Compound; System; Method; Remark; Result
bare AlN(10-10); "N atom (bonded to 2 C and Hf, and to Al of the surface; one of 3 alike) of intact adsorbed Hf(NEtMe)4, coverage 0.59 per nm²"; r2SCAN+rVV10; "partly dissociated, with a bond stretched by over 18%; at best metastable, as a reacted form is lower"; "shortest N–C bond length 1.47 angstrom; max. N-C bond distance 1.48 angstrom; N–Hf bond length 2.53 angstrom; N–Al bond length to the surface 1.92 angstrom; vertical position with respect to the top non-H surface atom prior to adsorption 1.9 angstrom"
hydroxyl-covered m-HfO2(-111) with terminal OH at 2.3/nm², bridging OH at 2.3/nm² and H2O at 2.3/nm²; "N atom (in C6H18N3Zr; bonded to 2 C and Zr, and to Hf of the surface) of the adsorbed product of the step O-H* + Zr(NMe2)4 → O-Zr(NMe2)3* + HNMe2, adsorbed at an areal density of 0.76/nm²"; r2SCAN+rVV10; the product may have lower forms; "shortest N–C bond length 1.46 angstrom; max. N-C bond distance 1.48 angstrom; N–Zr bond length 2.19 angstrom; N–Hf bond length to the surface 2.44 angstrom; vertical position with respect to the top non-H surface atom prior to adsorption 0.5 angstrom"
O-covered Mo(110) (0.50 ML, threefold sites, 2×1); "N atom (in C8H21N2Si; bonded to 2 C and Si; one of 2 alike) of reacted SiH2(NEt2)2 (split into C8H21N2Si (on O) and H (on Mo)), adsorbed at an areal density of 0.55/nm²"; r2SCAN+rVV10; other products may be lower; "shortest N–C bond length 1.46 angstrom; max. N-C bond distance 1.47 angstrom; N–Si bond length 1.70 angstrom; vertical position with respect to the top non-H surface atom prior to adsorption 2.6 angstrom"
bare TiN(100) surface; "N atom (in C4H12HfN2; bonded to 2 C and Hf) of the adsorbed product of the step Hf(NMe2)3* → Hf(NMe2)2* + NMe2* (earlier: Hf(NMe2)4 dissociates at its bond to NMe2), adsorbed at an areal density of 0.86/nm²"; r2SCAN+rVV10; "the program warned about the relaxation's electronic state; the product may have lower forms"; "shortest N–C bond length 1.44 angstrom; max. N-C bond distance 1.45 angstrom; N–Hf bond length 2.04 angstrom; vertical position with respect to the top non-H surface atom prior to adsorption 3.5 angstrom"
clean (010)-oriented NiSi surface (Pnma convention, b shorter than a and c); "N atom (bonded to 2 C and Hf, and to Si of the surface; one of 2 alike) of intact adsorbed Hf(NMe2)4, adsorbed at an areal density of 0.44/nm²"; r2SCAN+rVV10; "the thin slab distorts; the surface is metastable, as it has a lower form; partly dissociated, with a bond stretched by over 18%"; "shortest N–C bond length 1.47 angstrom; max. N-C bond distance 1.48 angstrom; N–Hf bond length 2.41 angstrom; N–Si bond length to the surface 1.84 angstrom; vertical position with respect to the top non-H surface atom prior to adsorption 1.9 angstrom"
(0001)-oriented β-Si3N4 with surface concentrations of 6.0 × 10¹⁴ NH2/cm² and 6.0 × 10¹⁴ NH/cm²; "N atom (in a molecule with no bond to the surface; bonded to 2 C and Hf; accepting an H bond from N; one of 4 alike) of intact adsorbed Hf(NEtMe)4, adsorbed at an areal density of 0.67/nm²"; r2SCAN+rVV10; -; "shortest N–C bond length 1.45 angstrom; max. N-C bond distance 1.46 angstrom; N–Hf bond length 2.05 angstrom; length of the hydrogen bond accepted from nitrogen, measured between H and the acceptor 2.37 angstrom; vertical position with respect to the top non-H surface atom prior to adsorption 3.0 angstrom"
H-terminated Ge(100)-(2×1) (one H per dimer atom); "N atom (in C6H18N3Zr; bonded to 2 C and Zr; one of 3 alike) of the adsorbed product of the step Ge-H* + Zr(NMe2)4 → Ge-Zr(NMe2)3* + HNMe2, adsorbed at an areal density of 0.78/nm²"; r2SCAN+rVV10; the product may have lower forms; "shortest N–C bond length 1.44 angstrom; max. N-C bond distance 1.45 angstrom; N–Zr bond length 2.02 angstrom; vertical position with respect to the top non-H surface atom prior to adsorption 3.6 angstrom"
ZrO2(-111) (monoclinic, clean surface); "N atom (bonded to 2 C and Sn; one of 2 alike) of intact adsorbed Sn(NMe2)4, adsorbed at an areal density of 0.75/nm²"; r2SCAN+rVV10; -; "shortest N–C bond length 1.43 angstrom; max. N-C bond distance 1.44 angstrom; N–Sn bond length 2.07 angstrom; vertical position with respect to the top non-H surface atom prior to adsorption 2.7 angstrom"